DFT results

(010)-oriented monoclinic hafnium dioxide surface, film thickness 5.2 Å
functional: MACE-MPA-0 (machine-learned potential)
surface energy γ: 2.4 J m⁻²

(110)-oriented cubic calcium boride surface (Pm-3m), film thickness 14.7 Å
functional: r²SCAN
surface energy γ: 3.1 J m⁻²

(001)-oriented rock-salt cadmium monoxide surface, film thickness 9.4 Å
functional: SevenNet-0 (machine-learned potential)
surface energy γ: 0.5 J m⁻²
experiment: CdO (Fm-3m): mean surface energy 0.5 J/m² (rough surface enthalpy from heat of dissolution of powder, heat of solution calorimetry)

(110)-oriented orthorhombic TiGeSi surface (Fdd2), film thickness 4.2 Å
functional: r²SCAN
surface energy γ: 1.3 J m⁻²

(010)-oriented orthorhombic Ba<sub>3</sub>Al<sub>2</sub>Si<sub>2</sub> surface (Immm), film thickness 10.0 Å
functional: MACE-MPA-0 (machine-learned potential)
surface energy γ: 0.6 J m⁻²

(10-10)-oriented hexagonal zirconium(III) nitride surface (P6<sub>3</sub>/mmc), film thickness 8.3 Å
functional: r²SCAN
surface energy γ: 2.2 J m⁻²

(001)-oriented monoclinic NbW surface (P2<sub>1</sub>/m), film thickness 5.3 Å
functional: PET-MAD-S 1.6 (machine-learned potential)
surface energy γ: 2.9 J m⁻²

GaSb (I-4m2), (100) surface, 10.9 Å film
functional: PBEsol
surface energy γ: 0.5 J m⁻²

Hg2STe (R3m), (11-20) surface, 6.6 Å film
functional: LDA
remark: doubtful: it includes the strain energy of another functional's geometry
surface energy γ: 0.3 J m⁻²

(11-20)-oriented trigonal ordered Sc<sub>0.5</sub>Ga<sub>0.5</sub>N surface (P3m1), film thickness 6.7 Å
functional: LAK
remark: doubtful: it includes the strain energy of another functional's geometry
surface energy γ: 1.5 J m⁻²

VRuO4 (P21/c), (010) surface, 7.1 Å film
functional: LDA
surface energy γ: 1.6 J m⁻²

(0001)-oriented hexagonal InC surface (P6<sub>3</sub>/mmc), film thickness 7.5 Å
functional: r²SCAN
remark: doubtful: it includes the strain energy of another functional's geometry
surface energy γ: 0.6 J m⁻²

(10-11)-oriented rhombohedral IrPd surface (R-3m), film thickness 7.1 Å
functional: PBE
surface energy γ: 1.9 J m⁻²

(001)-oriented monoclinic aluminum orthophosphate surface (P2<sub>1</sub>), film thickness 4.5 Å
functional: PBEsol
remark: doubtful: it includes the strain energy of another functional's geometry
surface energy γ: 0.5 J m⁻²

Ge2N2O (Cmc21), (110) surface, 9.8 Å film
functional: PBEsol
surface energy γ: 1.4 J m⁻²

(100)-oriented monoclinic TiMo<sub>5</sub> surface (P2/m), film thickness 8.2 Å
functional: PBEsol
surface energy γ: 3.5 J m⁻²

(100)-oriented orthorhombic In<sub>2</sub>PBr surface (Pmn2<sub>1</sub>), film thickness 4.1 Å
functional: PBEsol
surface energy γ: 0.1 J m⁻²

L12 TiZn3 (Pm-3m), (111) surface, 4.5 Å film
functional: optB86b-vdW
remark: doubtful: it includes the strain energy of another functional's geometry
surface energy γ: 1.4 J m⁻²

(110)-oriented tetragonal molybdenum mononitride surface (I4/mmm), film thickness 4.0 Å
functional: PBEsol
remark: doubtful: it includes the strain energy of another functional's geometry
surface energy γ: 1.7 J m⁻²

ZrTiSi4 (Pmmn), (010) surface, 7.2 Å film
functional: PET-MAD-S 1.6 (machine-learned potential)
surface energy γ: 1.7 J m⁻²

(100)-oriented tetragonal Sr<sub>2</sub>ZrTiO<sub>6</sub> surface (I4/m), film thickness 11.2 Å
functional: PBEsol
surface energy γ: 1.1 J m⁻²

(0001)-oriented hexagonal trisilver arsenide surface (P6<sub>3</sub>/mmc), film thickness 4.8 Å
functional: PBE
surface energy γ: 0.6 J m⁻²

(010)-oriented orthorhombic WGeSi surface (Fmm2), film thickness 7.0 Å
functional: r²SCAN
remark: doubtful: it includes the strain energy of another functional's geometry
surface energy γ: 2.0 J m⁻²

α-ZrSi (Pnma), (100) surface, 3.5 Å film
functional: r²SCAN
surface energy γ: 2.4 J m⁻²

(001)-oriented beta-sodium tetrahydridoborate surface (P4<sub>2</sub>/nmc), film thickness 5.8 Å
functional: PBEsol+D3(BJ)
surface energy γ: 0.3 J m⁻²

(110)-oriented tetragonal RuNiAl<sub>2</sub> surface (P4/mmm), film thickness 4.2 Å
functional: PBEsol
surface energy γ: 2.3 J m⁻²

rock-salt ScSb (Fm-3m), (001) surface, 11.8 Å film
functional: MACE-MPA-0 (machine-learned potential)
surface energy γ: 0.5 J m⁻²

fcc Fe (Fm-3m), (001) surface, 7.0 Å film
functional: MEAM (force field)
remark: not the ground state
surface energy γ: 2.3 J m⁻²
experiment: Fe (γ, Fm-3m): mean surface energy 2.1 J/m² (polycrystal)

NiCoSi4 (R-3m), (11-20) surface, 5.7 Å film
functional: MACE-MPA-0 (machine-learned potential)
surface energy γ: 1.4 J m⁻²

(100)-oriented tetragonal ordered AlP<sub>0.2</sub>As<sub>0.8</sub> surface (I-4m2), film thickness 4.0 Å
functional: LDA
remark: doubtful: it includes the strain energy of another functional's geometry
surface energy γ: 0.8 J m⁻²

(0001)-oriented α-quartz germanium oxide surface, film thickness 9.6 Å
functional: rigid-ion Morse (force field)
surface energy γ: 1.2 J m⁻²

GeSiCSn (P3m1), (11-20) surface, 3.7 Å film
functional: PET-OMAD-S (machine-learned potential)
surface energy γ: 0.9 J m⁻²